Within r²SCAN, a Zn atom (with a share of the trapped electrons; neighbours O at 1.96, 2.06 and 2.12 Å; nearest metal Ga at 2.55 Å; 1.65 Å from the defect) at an O vacancy (charge 0; the missing O was bonded to 2 In, 1 Ga and 1 Zn; nearest metals Ga at 1.4 Å, Zn at 1.6 Å, In at 2.5 Å, In at 2.9 Å and Ga at 3.1 Å) in low-density a-InGaZnO4 (ρ = 5.53 g/cm³) (remark: such values missed their lab check; a learned potential made the glass) is found to have a C_Q(⁶⁷Zn) of 18.3 MHz and an electric-field-gradient (EFG) asymmetry η of 0.70.
Within r²SCAN, a Zn atom (bonded to 4 O at 1.93 to 1.94 Å) in amorphous In-Ga-Zn oxide (In:Ga:Zn = 1:3:2) (defect-free, quenched sample 5) (remark: such values missed their lab check; a learned potential made the glass) is found to have a C_Q(⁶⁷Zn) of 11.7 MHz and an electric-field-gradient (EFG) asymmetry η of 0.59.
Within LAK on r2SCAN geometries, a Zn atom (bonded to 4 O; 2.59 Å from the defect) at an O vacancy (charge 0; the missing O was bonded to 2 In and 2 Zn; nearest metals Zn at 1.7 Å, In at 1.8 Å, In at 2.5 Å, Zn at 2.6 Å and Zn at 3.5 Å) in amorphous phase of In-Ga-Zn-O with 1:1:2 cation stoichiometry (remark: such values missed their lab check; a learned potential made the glass) is found to have a C_Q(⁶⁷Zn) of 22.7 MHz.
A Zn atom (bonded to 4 O; 3.49 Å from the defect) at an O vacancy holding two H (charge +2; as one H on metal and a hydroxyl; the missing O was bonded to 2 In and 2 Zn; nearest metals In at 2.0 Å, Zn at 2.1 Å, In at 2.7 Å, Zn at 3.3 Å and Zn at 3.4 Å) in In-Zn-O in the amorphous phase (In:Zn at. ratio 2:1) was studied in LAK on r2SCAN geometries (remark: such values missed their lab check; a learned potential made the glass), where its C_Q(⁶⁷Zn) equals -24.4 MHz.
Within HSE06 on r2SCAN geometries, a Zn atom (bonded to 4 O; 3.54 Å from the defect) at an O vacancy holding one H (charge +1; as H on metal; the missing O was bonded to 1 In, 1 Ga and 2 Zn; nearest metals Zn at 2.0 Å, Zn at 2.0 Å, Ga at 2.2 Å, In at 2.9 Å and Zn at 3.1 Å) in amorphous phase of In-Ga-Zn-O with 2:1:2 cation stoichiometry (remark: such values missed their lab check; a learned potential made the glass; includes a lasting rearrangement of the glass) is found to have a C_Q(⁶⁷Zn) of -30.9 MHz.
A Zn atom (bonded to 4 O at 1.93 to 2.03 Å) in In-Zn-O in the amorphous phase (In:Zn at. ratio 1:5) (no defects, quench #1) was studied in HSE06 on r2SCAN geometries (remark: such values missed their lab check; a learned potential made the glass), where its C_Q(⁶⁷Zn) equals 24.4 MHz.
Within r²SCAN, a Zn atom (bonded to 4 O at 1.91 to 1.97 Å) in amorphous Ga-Zn oxide (Ga:Zn = 1:5) (defect-free, quenched sample 1) (remark: such values missed their lab check; a learned potential made the glass) is found to have a C_Q(⁶⁷Zn) of -18.9 MHz and an electric-field-gradient (EFG) asymmetry η of 0.68.
A Zn atom (bonded to 4 O; 3.22 Å from the defect) at an O vacancy holding one H (charge +1; as H on metal; the missing O was bonded to 3 In and 1 Ga; nearest metals In at 2.0 Å, In at 2.2 Å, In at 2.3 Å, Ga at 2.8 Å and Zn at 3.2 Å) in amorphous phase of In-Ga-Zn-O with 3:1:2 cation stoichiometry was studied in r²SCAN (remark: such values missed their lab check; a learned potential made the glass), where its C_Q(⁶⁷Zn) equals 12.9 MHz and its electric-field-gradient (EFG) asymmetry η equals 0.42.
Within r2SCAN with semicore states, a Zn atom (bonded to 4 O at 1.92 to 2.01 Å) in In-Zn-O in the amorphous phase (In:Zn at. ratio 1:3) (no defects, quench #1) (remark: such values missed their lab check; a learned potential made the glass; the sign means little, as η is near 1) is found to have a C_Q(⁶⁷Zn) of -10.5 MHz.
Within LAK on r2SCAN geometries, a Zn atom (bonded to 4 O; 3.67 Å from the defect) at interstitial H (charge -1; as a hydroxyl; nearest metals Zn at 2.4 Å, Ga at 2.4 Å, Zn at 2.6 Å, Ga at 2.9 Å and Zn at 3.2 Å) in amorphous In-Ga-Zn oxide (In:Ga:Zn = 1:3:6) (remark: such values missed their lab check; a learned potential made the glass; it may ionize in a larger cell; metals trap two of the electrons, and in HSE06 such forms are almost never as stable as charge +1) is found to have a C_Q(⁶⁷Zn) of 35.0 MHz.
A Zn atom (bonded to 4 O at 1.94 to 1.98 Å) in amorphous phase of In-Ga-Zn-O with 1:2:1 cation stoichiometry (no defects, quench #4) was studied in LAK on r2SCAN geometries (remark: such values missed their lab check; a learned potential made the glass), where its C_Q(⁶⁷Zn) equals 10.6 MHz.
Within r²SCAN, a Zn atom (bonded to 4 O; 3.94 Å from the defect) at an O vacancy (charge +2; the missing O was bonded to 3 In and 1 Zn; nearest metals Zn at 2.1 Å, In at 2.2 Å, In at 2.5 Å, In at 2.7 Å and Zn at 3.4 Å) in In-Zn-O in the amorphous phase (In:Zn at. ratio 1:1) (remark: such values missed their lab check; a learned potential made the glass) is found to have a C_Q(⁶⁷Zn) of -7.4 MHz and an electric-field-gradient (EFG) asymmetry η of 0.19.
A Zn atom (bonded to 4 O; 3.44 Å from the defect) at an O vacancy (charge +2; the missing O was bonded to 2 In and 2 Zn; nearest metals In at 2.0 Å, Zn at 2.3 Å, Zn at 2.3 Å, In at 3.0 Å and Zn at 3.4 Å) in amorphous phase of In-Ga-Zn-O with 3:1:1 cation stoichiometry was studied in LAK on r2SCAN geometries (remark: such values missed their lab check; a learned potential made the glass; includes a lasting rearrangement of the glass), where its C_Q(⁶⁷Zn) equals 15.9 MHz.
A Zn atom (bonded to 4 O; 3.82 Å from the defect) at an O vacancy (charge 0; the missing O was bonded to 4 Zn; nearest metals Zn at 1.5 Å, Zn at 1.8 Å, Zn at 1.9 Å, Zn at 3.2 Å and Zn at 3.3 Å) in amorphous phase of In-Ga-Zn-O with 1:1:4 cation stoichiometry was studied in HSE06 on r2SCAN geometries (remark: such values missed their lab check; a learned potential made the glass), where its C_Q(⁶⁷Zn) equals 23.1 MHz.
Within LAK on r2SCAN geometries, a Zn atom (bonded to 4 O; 2.61 Å from the defect) at interstitial H (charge +1; as a hydroxyl; nearest metals Zn at 2.4 Å, Zn at 2.6 Å, Zn at 2.6 Å, Zn at 2.6 Å and Zn at 2.7 Å) in In-Zn-O in the amorphous phase (In:Zn at. ratio 1:2) (remark: such values missed their lab check; a learned potential made the glass; the structure isn't a minimum in HSE06) is found to have a C_Q(⁶⁷Zn) of 31.7 MHz.
Within LAK on r2SCAN geometries, a Zn atom (bonded to 4 O; 2.69 Å from the defect) at an O vacancy (charge +2; the missing O was bonded to 3 In and 1 Zn; nearest metals In at 2.3 Å, In at 2.7 Å, Zn at 2.7 Å, In at 2.8 Å and In at 3.4 Å) in amorphous phase of In-Ga-Zn-O with 5:1:3 cation stoichiometry (remark: such values missed their lab check; a learned potential made the glass; includes a lasting rearrangement of the glass; the sign means little, as η is near 1) is found to have a C_Q(⁶⁷Zn) of -23.3 MHz.
Within r²SCAN, a Zn atom (bonded to 5 O; to 4 O without the defect; 3.72 Å from the defect) at an O vacancy holding one H (charge -1; as H on metal; the missing O was bonded to 4 In; nearest metals In at 1.7 Å, In at 2.2 Å, In at 2.3 Å, In at 2.6 Å and In at 3.7 Å) in amorphous In-Ga-Zn oxide (In:Ga:Zn = 5:1:6) (remark: such values missed their lab check; a learned potential made the glass; it may ionize in a larger cell; metals trap two of the electrons, and in HSE06 such forms are almost never as stable as charge +1) is found to have a C_Q(⁶⁷Zn) of -26.0 MHz and an electric-field-gradient (EFG) asymmetry η of 0.66.
A Zn atom (bonded to 4 O; to 5 O without the defect; 3.39 Å from the defect) at an O vacancy holding one H (charge +1; as H on metal; the missing O was bonded to 1 Ga and 3 Zn; nearest metals Zn at 1.7 Å, Zn at 1.8 Å, Zn at 2.6 Å, Ga at 3.2 Å and Ga at 3.2 Å) in Ga-Zn-O in the amorphous phase (Ga:Zn at. ratio 1:1) was studied in r²SCAN (remark: such values missed their lab check; a learned potential made the glass; includes a lasting rearrangement of the glass; the sign means little, as η is near 1), where its C_Q(⁶⁷Zn) equals -13.3 MHz and its electric-field-gradient (EFG) asymmetry η equals 0.99.
Within HSE06 on r2SCAN geometries, a Zn atom (bonded to 4 O; 2.84 Å from the defect) at interstitial H (charge -1; as a hydroxyl; nearest metals In at 2.5 Å, In at 2.7 Å, Zn at 2.8 Å, Zn at 2.8 Å and In at 2.9 Å) in amorphous phase of In-Ga-Zn-O with 2:1:1 cation stoichiometry (remark: such values missed their lab check; a learned potential made the glass; the structure isn't a minimum in HSE06; metals trap two of the electrons, and in HSE06 such forms are almost never as stable as charge +1; includes a lasting rearrangement of the glass) is found to have a C_Q(⁶⁷Zn) of 32.1 MHz.
Within r²SCAN, a Zn atom (bonded to 4 O; to 5 O without the defect; 3.13 Å from the defect) at an O vacancy holding one H (charge -1; as H on metal; the missing O was bonded to 2 Ga and 2 Zn; nearest metals Ga at 1.1 Å, Ga at 1.7 Å, Zn at 2.5 Å, Ga at 3.2 Å and Zn at 3.4 Å) in Ga-Zn-O in the amorphous phase (Ga:Zn at. ratio 2:1) (remark: such values missed their lab check; a learned potential made the glass; metals trap two of the electrons, and in HSE06 such forms are almost never as stable as charge +1; includes a lasting rearrangement of the glass) is found to have a C_Q(⁶⁷Zn) of -12.2 MHz and an electric-field-gradient (EFG) asymmetry η of 0.69.
Within LAK on r2SCAN geometries, a Zn atom (bonded to 4 O at 1.89 to 2.14 Å) in Ga-Zn-O in the amorphous phase (Ga:Zn at. ratio 1:2) (no defects, quench #1) (remark: such values missed their lab check; a learned potential made the glass) is found to have a C_Q(⁶⁷Zn) of 26.2 MHz.